Simulation summary

RuRhSn4 (I4/mcm) | r2SCAN | mean atomic volume 19.8 A^3/atom
CaCd₂ intermetallic (Imma, orthorhombic) | r2SCAN | R at λ = 450 nm 62 % | R at λ = 550 nm 68 % | R at λ = 633 nm 70 % | R at λ = 650 nm 71 %
BaCuAl intermetallic (P2₁3, cubic) | r2SCAN | nearest-neighbour bond length d(Cu–Al) 2.45 Å | nearest-neighbour bond length d(Ba–Cu) 3.09 Å
strontium silver arsenide (SrAg₂As₂) (I4/mmm, tetragonal) | r2SCAN | closest As–As contact distance 2.58 Å | nearest-neighbour bond length d(Ag–As) 2.72 Å | nearest-neighbour bond length d(Sr–As) 3.36 Å
La₂Rh₃PdIn₂ intermetallic (P3m1, trigonal) | r2SCAN | mean atomic volume 21.3 A^3/atom
barium lead aluminum oxide (BaPbAl₄O₈) (Imm2, orthorhombic) | r2SCAN | enthalpy of formation -3.01 eV per atom
SbOF₃ (P2₁2₁2₁, orthorhombic) | r2SCAN | enthalpy of formation -2.13 eV per atom
K2NbCl6 (P4/mnc) | r2SCAN+rVV10 shifted to the HSE06 gap | computed onset energy in excess of the band gap Eg 0.29 eV | lowest photon energy with direct absorption coefficient α_dir ≥ 10 μm⁻¹ 1.77 eV | absorption coefficient at 589 nm from direct transitions 0.30 per μm | ideal solar cell efficiency for a 0.5 μm thick absorber with direct absorption only 11.6 %